First-principles data

According to LAK + Boltzmann transport with a constant mean free path, L21 Zn2AuCu (crystal structure from r2SCAN) (remark: the same calculation in r2SCAN missed its lab check; the lattice has imaginary phonons at 295 K in one or more functionals) has a n_H(295 K) from the magnitude of the mean Hall coefficient of 12.2 ×10²² cm⁻³ and a Hall mobility at 295 K normalized to a 1 nm mean free path of 0.632 cm²/Vs.